Calculations on Cl on O's site in amorphous In-Ga-Zn oxide (In:Ga:Zn = 3:1:1) (at an O site originally bonded to Ga at 1.83 Å, In at 2.07 Å, In at 2.20 Å, Fermi level at the conduction band minimum, against ½Cl2 and ½O2) with HSE (remark: a learned potential made the glass; not checked against measurements; one site in one model) yield a charged-state formation energy (q = +1) of 1.60 eV.
Calculations on the CH3CH(CH)OH/Co(0001) adsorption system with optB88-vdW//rev-vdW-DF2 (remark: the same calculation in rev-vdW-DF2 missed its lab check) yield a formation energy E_f with respect to gaseous CH4, H2O and H2 of 2.45 eV.
Calculations on CH2CCHCH adsorbed on Si-terminated PtSi(011) (axes b < a < c) with r2SCAN+rVV10//rev-vdW-DF2 (remark: the same calculation in rev-vdW-DF2 missed its lab check) yield a formation energy w.r.t. CH4(g) + H2(g) of 4.15 eV.
With rev-vdW-DF2, we obtain for cyclo[CCH2CH2CH(O)CHCH2CH2CH] adsorbed on Ru(0001) (remark: this method missed its lab check) a formation energy E_f with respect to gaseous H2O, CH4 and H2 of 6.35 eV.
With rev-vdW-DF2, we obtain for WHCp2 adsorbed on W(110) (remark: this method missed its lab check) a formation energy, ΔE_form, using solid W, CH4 gas and H2 gas as references of 7.73 eV.
With HSE, we obtain for Cl on O's site in amorphous In-Ga oxide (In:Ga = 3:1) (at an O site originally bonded to Ga at 1.81 Å, Ga at 1.99 Å, In at 2.10 Å, Fermi level at the conduction band minimum, against ½Cl2 and ½O2) (remark: a learned potential made the glass; not checked against measurements; one site in one model; the ion has left its site, so it's more like an interstitial near a neutral vacancy) a charged-state formation energy (q = -1) of 3.17 eV.
With optB88-vdW//rev-vdW-DF2, we obtain for Al(CH3) adsorbed on Al/Ir-terminated IrAl(110) (remark: the same calculation in rev-vdW-DF2 missed its lab check) a formation energy, ΔE_form, using solid Al, CH4 gas and H2 gas as references of -1.36 eV.
With RPBE//rev-vdW-DF2, we obtain for CH2 adsorbed on the Hf/N-terminated HfN(100) surface (remark: the same calculation in rev-vdW-DF2 missed its lab check; the program warned about an electronic state) a formation energy w.r.t. CH4(g) + H2(g) of 1.37 eV.
With rev-vdW-DF2, we obtain for HCO on Rh(111) with 3.0 preadsorbed CH2CHCH2 per nm² (simulation cell of 1.01 nm² in the surface plane) (remark: this method missed its lab check on clean surfaces) a formation energy E_f with respect to gaseous CH4, H2O and H2 of 1.15 eV.
Calculations on SiF2I adsorbed on Si-terminated IrSi(011) (axes b < a < c) with rev-vdW-DF2 (remark: this method missed its lab check; some starts fell apart, so it may be short-lived) yield an E_form using HF, SiH4, HI and H2 gases as references of -4.81 eV.
With DD-PBE0, we obtain for an O vacancy holding two H in amorphous InGaZnO4 (mean over sites, Fermi level at the conduction band minimum, against ½O2 and ½H2) (remark: a learned potential made the glass; not checked against measurements; some of its traps are shallow in r2SCAN, and may ionise in a larger cell) a charged-state formation energy (q = 0) of 3.82 eV.
Calculations on near-interface oxygen vacancy in a-Al2O3/a-InGa3Zn2O8 (distance to interface 1 = 3.2 Å, in a-Al2O3, Al coordination number 4, E_F − E_VBM(a-InGa3Zn2O8) = 0, μ from the O2 molecule) with HISS (remark: one site in one model; a lower structure may be missing; not checked against measurements) yield a ΔH_f (q = +2) of -2.29 eV.
Calculations on atomic N adsorbed on Mo(110) precovered with 12.5 NH per nm² (1.12 nm² cell) with rev-vdW-DF2 (remark: this method missed its lab check on clean surfaces) yield a formation energy w.r.t. NH3(g) + H2(g) of -0.37 eV and a weakening of adsorption relative to the clean surface (positive if weaker) of 0.57 eV.
With rev-vdW-DF2, we obtain for CoCp(CO) adsorbed on Si-terminated CoSi2(111) (remark: this method missed its lab check) a formation energy referenced to solid Co and gas-phase CH4, H2O and H2 of 6.21 eV.
With rev-vdW-DF2, we obtain for CH2C adsorbed on the Si-terminated C54 TiSi2(111) surface (remark: this method missed its lab check) a formation energy w.r.t. CH4(g) + H2(g) of 2.33 eV.
Calculations on a neutral Al vacancy in RuAl (Pm-3m) (rich limits set by the pure elements or spontaneous vacancies, ignoring other compounds) with optB86b-vdW on r2SCAN geometries (remark: not checked against measurements; the vacancy wasn't relaxed in its final electronic state; the vacancy reconstructs) yield a formation energy in the Ru-rich limit of 2.45 eV and a formation energy in the Al-rich limit of 3.70 eV.
Calculations on cyclo[CH2CHCHCHCHCH] adsorbed on Si-terminated Mo5Si3(110) with rev-vdW-DF2 (remark: this method missed its lab check) yield a formation energy w.r.t. CH4(g) + H2(g) of 5.40 eV.
With HISS, we obtain for fluorine substituting for oxygen in amorphous indium zinc oxide with In:Zn = 1:3 (O site with Zn nearest neighbors at 1.92, 1.96, 1.99 and 2.02 Å before doping, E_C − E_F = 0, energies referred to ½F2 and ½O2) (remark: a learned potential made the glass; not checked against measurements; one site in one model; includes a lasting rearrangement of the glass) a charged-state formation energy (q = +1) of -1.41 eV and a charged-state formation energy (q = -1) of 0.98 eV.
Calculations on NbH* on Si-terminated NbSi2(10-12) with optB88-vdW//rev-vdW-DF2 (remark: the same calculation in rev-vdW-DF2 missed its lab check; the surface itself rearranges) yield a formation energy with respect to solid Nb and gas-phase H2 of -0.05 eV.
With DD-PBE0, we obtain for O interstitial in an amorphous In-Ga mixed oxide (In:Ga = 2:1 by moles of metal) (at a site where it rests at charge 0 as a peroxide ion, with O bonded to In at 2.26 Å, In at 2.35 Å, and O bonded to Ga at 1.93 Å, In at 2.21 Å, In at 2.40 Å, Fermi level at the conduction band minimum, against ½O2) (remark: a learned potential made the glass; not checked against measurements, and a related check on crystals missed; one site in one model) a charged-state formation energy (q = 0) of 1.24 eV.
Calculations on Ni(iPr-dad) adsorbed on Ni-terminated δ-Ni2Si(100) (axes b < a < c) (iPr-dad: 1,4-diisopropyl-1,4-diazabutadiene) with rev-vdW-DF2 (remark: this method missed its lab check) yield a formation energy referenced to solid Ni and gas-phase CH4, NH3 and H2 of 5.56 eV.
With HSE, we obtain for interstitial H in amorphous In-Ga-Zn oxide (In:Ga:Zn = 2:1:1) (mean over 5 sites with 1 In + 1 Zn around the site, Fermi level at the conduction band minimum, against ½H2) (remark: a learned potential made the glass; not checked against measurements) a DFE in charge state -1 (hydride only in charge state -1) of 1.33 eV.
Calculations on (O2)_i in amorphous In–Ga–Zn–O (In:Ga:Zn = 1:1:2) (site: beside a void, species at charge 0: triplet O2, metal bonds: none for one O and Zn at 2.46 Å for the other, Fermi level: CBM, reference: O2 gas) with DD-PBE0 (remark: a learned potential made the glass; not checked against measurements, and a related check on crystals missed; without dispersion; one site in one model) yield a charged-state formation energy (q = 0) of 0.73 eV, a charged-state formation energy (q = -1) of -0.08 eV and a charged-state formation energy (q = -2) of -0.83 eV.
Calculations on CH2CH(ads) on β-Mo2N(001) (Mo/N-term.) with RPBE//rev-vdW-DF2 (remark: the same calculation in rev-vdW-DF2 missed its lab check) yield a formation energy w.r.t. CH4(g) + H2(g) of 2.31 eV.